Computed values

amorphous Al₂O₃ film on amorphous InGa₃Zn₂O₈, Sn on Ga's site with added H (charge +2; 0.6 Å into the amorphous InGa3Zn2O8 from the interface; nearest its centre are O at 0.9 Å, Sn at 1.3 Å and H at 1.3 Å) in a stack by PBEsol on HSE06 geometries (remark: atoms' shifts narrowly missed their lab check; one small model of the interface; includes a wider rearrangement of the stack; an unsure alignment) -> initial-state O 1s binding-energy shift caused by the defect (one atom 0.9 Å from the defect's centre) 0.81 eV, initial-state O 1s binding-energy shift caused by the defect (one atom 2.0 Å from the defect's centre) 0.22 eV, initial-state O 1s binding-energy shift caused by the defect (one atom 2.4 Å from the defect's centre) 0.70 eV, initial-state O 1s binding-energy shift caused by the defect (one atom 2.5 Å from the defect's centre) -0.16 eV, initial-state Zn 2p binding-energy shift caused by the defect (one atom 2.6 Å from the defect's centre) 0.40 eV, initial-state O 1s binding-energy shift caused by the defect (one atom 2.8 Å from the defect's centre) 0.81 eV
amorphous SiO₂ with a monoclinic HfO₂(001) overlayer, interstitial H (charge +1; 0.5 Å into the amorphous SiO2 from the interface; nearest its centre are H at 0.0 Å, O at 1.0 Å and O at 2.2 Å) in a stack by PBEsol on HSE06 geometries (remark: atoms' shifts narrowly missed their lab check; one small model of the interface) -> initial-state O 1s binding-energy shift caused by the defect (one atom 2.8 Å from the defect's centre) 0.34 eV, initial-state Si 2p binding-energy shift caused by the defect (one atom 2.9 Å from the defect's centre) 0.39 eV, initial-state Hf 4f binding-energy shift caused by the defect (one atom 2.9 Å from the defect's centre) 0.63 eV, initial-state O 1s binding-energy shift caused by the defect (one atom 3.1 Å from the defect's centre) 0.40 eV, initial-state Si 2p binding-energy shift caused by the defect (mean over 2 atoms 3.1 Å from the defect's centre) 0.42 eV, initial-state O 1s binding-energy shift caused by the defect (mean over 2 atoms 3.2 Å from the defect's centre) 0.34 eV
amorphous HfO₂ film on amorphous InGa₃Zn₂O₈, Ti on Ga's site with added H (charge +2; 2.7 Å into the amorphous InGa3Zn2O8 from the interface; nearest its centre are O at 1.1 Å, H at 1.4 Å and Ti at 1.4 Å) in a stack by PBEsol on HSE06 geometries (remark: atoms' shifts narrowly missed their lab check; one small model of the interface; includes a wider rearrangement of the stack) -> initial-state O 1s binding-energy shift caused by the defect (one atom 1.1 Å from the defect's centre) -0.33 eV, initial-state O 1s binding-energy shift caused by the defect (one atom 1.8 Å from the defect's centre) -0.90 eV, initial-state O 1s binding-energy shift caused by the defect (one atom 2.0 Å from the defect's centre) -0.03 eV, initial-state O 1s binding-energy shift caused by the defect (one atom 2.2 Å from the defect's centre) 0.70 eV, initial-state Ga 2p binding-energy shift caused by the defect (one atom 2.6 Å from the defect's centre) 0.02 eV, initial-state O 1s binding-energy shift caused by the defect (one atom 2.7 Å from the defect's centre) 0.35 eV
amorphous HfO₂ film on amorphous InGaZn₄O₇, interstitial H (charge +1; 1.8 Å into the amorphous HfO2 from the interface; nearest its centre are H at 0.0 Å, O at 1.0 Å and O at 1.7 Å) in a stack by PBEsol on HSE06 geometries (remark: atoms' shifts narrowly missed their lab check; one small model of the interface) -> initial-state O 1s binding-energy shift caused by the defect (one atom 1.0 Å from the defect's centre) 1.28 eV, initial-state O 1s binding-energy shift caused by the defect (one atom 1.7 Å from the defect's centre) 0.41 eV, initial-state O 1s binding-energy shift caused by the defect (one atom 2.4 Å from the defect's centre) 0.06 eV, initial-state Hf 4f binding-energy shift caused by the defect (one atom 2.4 Å from the defect's centre) 0.18 eV, initial-state O 1s binding-energy shift caused by the defect (one atom 2.6 Å from the defect's centre) 0.15 eV, initial-state Hf 4f binding-energy shift caused by the defect (one atom 2.6 Å from the defect's centre, the lower in value of 2 sorts there) 0.21 eV
amorphous HfO₂ film on amorphous In₂O₃, O vacancy with added 2 F (charge 0; 5.5 Å into the amorphous In2O3 from the interface; nearest its centre are In at 1.3 Å, F at 1.4 Å and O at 2.1 Å) in a stack by PBEsol on HSE06 geometries (remark: atoms' shifts narrowly missed their lab check; one small model of the interface; includes a wider rearrangement of the stack) -> initial-state O 1s binding-energy shift caused by the defect (one atom 3.3 Å from the defect's centre) -0.20 eV, initial-state In 3d binding-energy shift caused by the defect (one atom 3.4 Å from the defect's centre) 0.22 eV, initial-state O 1s binding-energy shift caused by the defect (one atom 3.5 Å from the defect's centre) 0.02 eV, initial-state In 3d binding-energy shift caused by the defect (one atom 3.7 Å from the defect's centre) -0.06 eV, initial-state In 3d binding-energy shift caused by the defect (one atom 3.8 Å from the defect's centre) -0.01 eV, initial-state O 1s binding-energy shift caused by the defect (one atom 3.9 Å from the defect's centre) 0.15 eV
a-SiO₂ on a-InGaZnO₄ (model 2), O vacancy with added N (charge +1; 1.6 Å into the amorphous SiO2 from the interface; nearest its centre are N at 0.0 Å, O at 1.5 Å and Si at 1.7 Å) in a stack by PBEsol on HSE06 geometries (remark: atoms' shifts narrowly missed their lab check; one small model of the interface) -> initial-state O 1s binding-energy shift caused by the defect (one atom 2.7 Å from the defect's centre, the higher in value of 2 sorts there) 0.91 eV, initial-state Si 2p binding-energy shift caused by the defect (one atom 2.7 Å from the defect's centre) 1.21 eV, initial-state O 1s binding-energy shift caused by the defect (one atom 2.9 Å from the defect's centre) 0.86 eV, initial-state O 1s binding-energy shift caused by the defect (one atom 3.0 Å from the defect's centre) 0.50 eV, initial-state O 1s binding-energy shift caused by the defect (one atom 3.1 Å from the defect's centre) 0.24 eV, initial-state Si 2p binding-energy shift caused by the defect (one atom 3.3 Å from the defect's centre) 0.46 eV
SiO2 on Si(001), Si dangling bond (backed by three O) with added S (charge -1; 2.9 Å into the amorphous SiO2 from the interface; nearest its centre are S at 1.0 Å, Si at 1.0 Å and O at 2.3 Å) in a stack by PBEsol on HSE06 geometries (remark: atoms' shifts narrowly missed their lab check; one small model of the interface) -> initial-state O 1s binding-energy shift caused by the defect (one atom 4.6 Å from the defect's centre) -0.50 eV
Al₂O₃ on the cation-terminated (001) face of In₀.₅Ga₀.₅As, O vacancy (charge 0; 1.7 Å into the amorphous Al2O3 from the interface; nearest its centre are O at 1.6 Å, Al at 1.7 Å and Al at 1.9 Å) in a stack by PBEsol on HSE06 geometries (remark: atoms' shifts narrowly missed their lab check; one small model of the interface; the alloy is an ordered stand-in; includes a wider rearrangement of the stack; its carriers may lie in a trap of the stack's own) -> initial-state O 1s binding-energy shift caused by the defect (one atom 3.3 Å from the defect's centre) 0.17 eV, initial-state O 1s binding-energy shift caused by the defect (one atom 3.6 Å from the defect's centre, the lower in value of 2 sorts there) -0.08 eV, initial-state O 1s binding-energy shift caused by the defect (one atom 3.6 Å from the defect's centre, the higher in value of 2 sorts there) 0.80 eV, initial-state Al 2p binding-energy shift caused by the defect (one atom 3.6 Å from the defect's centre) 0.42 eV, initial-state O 1s binding-energy shift caused by the defect (one atom 3.7 Å from the defect's centre) 0.76 eV